Computed values

(100) MgAgAs-type ErAuSn surface, outermost layer a half-occupied layer of Au, subsurface ErSn, from the bulk band edges by HSE06 hybrid DFT (remark: 4f levels left out) => electron affinity χ 3.69 eV
(110) In<sub>2</sub>TeSe<sub>4</sub> surface (I4/m, no. 87), outermost layer a half-occupied layer of Te, subsurface Se, from the bulk band edges by HSE06 hybrid DFT => electron affinity χ 3.91 eV
(001) La<sub>6</sub>RhGe<sub>2</sub>S<sub>14</sub> surface (P1, no. 1), outermost layer S, subsurface S and La, from the bulk band edges by r2SCAN meta-GGA => electron affinity χ 4.22 eV
(10-1) Ca<sub>4</sub>Ru<sub>2</sub>O<sub>9</sub> surface (P2<sub>1</sub>/c, no. 14), outermost layer CaO<sub>0.5</sub> (out of Ca<sub>3</sub>O), subsurface a half-occupied layer of O, 3 O, CaRu<sub>2</sub>, 3 O, O and Ca<sub>3</sub>O, from the bulk band edges by r2SCAN meta-GGA => electron affinity χ 3.06 eV
(010) K<sub>2</sub>CoCl<sub>4</sub> surface (P2<sub>1</sub>/c, no. 14), outermost layer Cl, subsurface KCl, from the bulk band edges by r²SCAN+U+rVV10 => electron affinity χ 3.37 eV
(110) ZnVO<sub>3</sub> surface (Cmcm, no. 63), outermost layer Zn, subsurface 3 O, from the bulk band edges by r²SCAN+U => electron affinity χ 3.01 eV
InGa3As4 (P-43m), (100) surface, ending in half a plane of Ga over 2 As, from the bulk band edges by r²SCAN+rVV10 => electron affinity χ 4.26 eV
Ba2Cu(OH)6 (P21/c), (001) surface, ending in O over 2 H, Cu, half a plane of H and O, from the bulk band edges by HSE06 hybrid DFT => electron affinity χ 1.77 eV
(0001) Bi<sub>4</sub>As<sub>2</sub>S<sub>3</sub> surface (P-3m1, no. 164), outermost layer S, subsurface Bi, from the bulk band edges by r²SCAN+rVV10 => electron affinity χ 5.26 eV
(023) GeNTe surface (C2/m, no. 12), outermost layer a half-occupied layer of Te, subsurface Ge, from the bulk band edges by HSE06 hybrid DFT => electron affinity χ 3.65 eV
(001) C<sub>6</sub>H<sub>3</sub>B<sub>3</sub>F<sub>9</sub>K<sub>3</sub> surface (P-1, no. 2), outermost layer F, subsurface F and B, from the bulk band edges by r²SCAN+rVV10 => electron affinity χ 1.94 eV
MgSe2O5 (Pbcn), (010) surface, ending in 2 O over 2 Se and MgO3, from the bulk band edges by r2SCAN meta-GGA => electron affinity χ 3.06 eV